Calculated properties

## 4H-carborundum (space group P63mc), complex formed by a chlorine-on-carbon substitution and hydrogen at an interstitial site, 4H polytype, charge -1, C1 but nearly Cs symmetry, local vibrational mode: the highest of 3, mainly a stretch of Si-H
PBEsol at r²SCAN's lattice results
harmonic vibrational frequency: 2067 1/cm

## otherwise H-terminated Ge(110), band of the bend of GeH bonded to three Ge (4 modes per cell) at the reacting site before the step H2S(g) → SH* + H* (at two bonded surface atoms (bare Ge and bare Ge)), A_cell = 1.4 nm²
r²SCAN+rVV10 results
intensity-weighted harmonic frequency ΣI_iω_i/ΣI_i: 574 1/cm
ν̃_harm with H replaced by ²H: 410 1/cm

## alpha-quartz silicon(IV) oxide (space group P3221), complex formed by a carbon-on-silicon substitution and copper at an interstitial site, charge +2, C1 symmetry, local vibrational mode: the 2nd highest of 2
HSE06 at r²SCAN's lattice results
remark: its lab check passed, but had no case like this
harmonic vibrational frequency: 1496 1/cm

## clean Si(001)-(2×1) surface, band of the rock of CH3 bonded to Si (mixed with the wag of SiH2 bonded to C and Si; 2 modes per cell) at the reacting site after the step SiH3CH3(g) → SiH2CH3* + H* (at the two atoms of one dimer (bare Si and bare Si)), A_cell = 2.4 nm²
rev-vdW-DF2 results
remark: the product may have lower forms
intensity-weighted harmonic frequency ΣI_iω_i/ΣI_i: 839 1/cm

## monoclinic hafnium(IV) oxide, complex formed by a carbon-on-oxygen substitution and a silicon-on-hafnium substitution, charge +3, at a 3-fold site of O, C1 symmetry, local vibrational mode: the 2nd highest of 2, mainly a stretch of O-C
PBEsol at r²SCAN's lattice results
remark: its lab check passed, but had no case like this
harmonic vibrational frequency: 1083 1/cm

## β-trisilicon tetranitride, complex formed by a magnesium-on-silicon substitution and a phosphorus-on-silicon substitution, charge -1, C1 symmetry, local vibrational mode: the highest of 4 found about its light atoms, mostly of atoms other than the defect's P
RPBE at r²SCAN's lattice results
remark: further local modes may be missing
harmonic vibrational frequency: 1205 1/cm

## bixbyite diindium trioxide (space group Ia-3), nitrogen at an interstitial site, charge +3, C2 symmetry, local vibrational mode: the 3rd highest of 3
HSE06 at r²SCAN's lattice results
remark: its lab check passed, but had no case like this
harmonic vibrational frequency: 904 1/cm

## bare Ru(0001) surface, band of the antisymmetric Mo-O stretch of O bonded to Mo and Ru (one mode per cell) at the reacting site after the step MoO2Cl2 → MoO2Cl* + Cl*, A_cell = 1.0 nm²
rev-vdW-DF2 results
remark: such values missed their lab check in r2SCAN+rVV10; the product may have lower forms
harmonic frequency: 736 1/cm

## gaseous GaHI2⁻, doublet, anion of: hydridodiiodogallium
ωB97X-D3(BJ) results
ω_1 (harmonic, 6 modes in ascending order): 54 1/cm
ω_2 (harmonic, 6 modes in ascending order): 190 1/cm
ω_3 (harmonic, 6 modes in ascending order): 206 1/cm
ω_4 (harmonic, 6 modes in ascending order): 487 1/cm
ω_5 (harmonic, 6 modes in ascending order): 540 1/cm
ω_6 (harmonic, 6 modes in ascending order): 1764 1/cm

## wurtzite gallium mononitride (space group P63mc), complex formed by an arsenic-on-nitrogen substitution and a phosphorus-on-nitrogen substitution, charge +2, C1 symmetry, local vibrational mode: the 2nd highest of 2, in a phonon gap
HSE06 at r²SCAN's lattice results
remark: its lab check passed, but had no case like this
harmonic vibrational frequency: 447 1/cm

## InGaZnO4 (space group P2/m), vacancy of In next to interstitial H, Ga and Zn ordered in rows, charge -2, Cs symmetry, local vibrational mode: the 3rd highest of 3, a bend or wag of H across its bond to O
DFT (r2SCAN) results
harmonic vibrational frequency: 829 1/cm
harmonic wavenumber after ¹⁶O → ¹⁸O isotopic substitution of one oxygen atom 0.98 Å from the defect's hydrogen: 825 1/cm

## zircon-type hafnium(IV) silicate, complex formed by a silicon-on-hafnium antisite and hydrogen at an interstitial site, charge -1, C1 symmetry, local vibrational mode: the 3rd highest of 4, mostly of atoms other than the defect's H and Si, in a phonon gap
HSE06 at r²SCAN's lattice results
remark: its lab check passed, but had no case like this
harmonic vibrational frequency: 829 1/cm

## hydroxylated α-Al2O3(0001) with a bridging OH density of 15.3 nm⁻², band of the O-H stretch of OH bonded to two Al (the lower in wavenumber of 2 such; 4 modes per cell) at the reacting site before the step O-H* + HfI4 → O-HfI3* + HI, A_cell = 1.4 nm²
r²SCAN+rVV10 results
remark: such values missed their lab check in r2SCAN+rVV10
intensity-weighted harmonic frequency ΣI_iω_i/ΣI_i: 3806 1/cm
Morse-corrected vibrational frequency: 3619 1/cm
ν̃_harm with H replaced by ²H: 2769 1/cm

## gaseous SnHF2⁻, singlet, anion of: difluorohydridotin
ωB97X-D3(BJ) results
ω_1 (harmonic, 6 modes in ascending order): 172 1/cm
ω_2 (harmonic, 6 modes in ascending order): 471 1/cm
ω_3 (harmonic, 6 modes in ascending order): 492 1/cm
ω_4 (harmonic, 6 modes in ascending order): 568 1/cm
ω_5 (harmonic, 6 modes in ascending order): 605 1/cm
ω_6 (harmonic, 6 modes in ascending order): 1550 1/cm

## monoclinic zirconium(IV) oxide (space group P21/c), carbon at an interstitial site, charge +2, C1 symmetry, local vibrational mode: the 2nd highest of 3, an asymmetric O-C-O stretch
HSE06 at r²SCAN's lattice results
remark: its lab check passed, but had no case like this
harmonic vibrational frequency: 1241 1/cm

## gaseous InHCl, name: chlorohydridoindium
ωB97X-D3(BJ) results
ω_1 (harmonic, 3 modes in ascending order): 352 1/cm
ω_2 (harmonic, 3 modes in ascending order): 434 1/cm
ω_3 (harmonic, 3 modes in ascending order): 1626 1/cm

## wurtzite aluminium nitride, native nitrogen interstitial, charge +1, Cs symmetry, local vibrational mode: the only one, mainly a stretch of N-N
PBEsol at r²SCAN's lattice results
harmonic vibrational frequency: 1483 1/cm

## gaseous Fe(OH)⁻, quintet, anion of: hydroxoiron
ωB97X-D3(BJ) results
ω_1 (harmonic, 3 modes in ascending order): 521 1/cm
ω_2 (harmonic, 3 modes in ascending order): 547 1/cm
ω_3 (harmonic, 3 modes in ascending order): 3865 1/cm

## hydroxylated w-ZnO(0001) with a bridging OH density of 5.6 nm⁻², band of the symmetric C-H stretch of CH3 bonded to Si (3 modes per cell) at the reacting site after the step O-H* + SiMe3(NMe2) → O-SiMe3* + HNMe2, A_cell = 1.1 nm²
rev-vdW-DF2 results
remark: such values missed their lab check in r2SCAN+rVV10; the slab has an unscreened polarization field; the product may have lower forms
intensity-weighted harmonic frequency ΣI_iω_i/ΣI_i: 2916 1/cm

## zinc-blende GaAs (space group F-43m), S on As's site next to Si on As's site, charge 0, Cs symmetry, local vibrational mode: the 2nd highest of 3
DFT (r2SCAN) results
harmonic vibrational frequency: 399 1/cm
harmonic vibrational frequency (64-site supercell, single k-point): 407 1/cm
harmonic wavenumber for ²⁸Si → ³⁰Si isotopic substitution at the Si atom of the defect: 389 1/cm